| formula | symmetry | theory | volume [Å3/atom] |
|---|---|---|---|
| KLi3ThO4 | Pnma | r²SCAN | 13.7 |
| Y2CuHfO6 | C2/m, monoclinic | r²SCAN | 13.0 |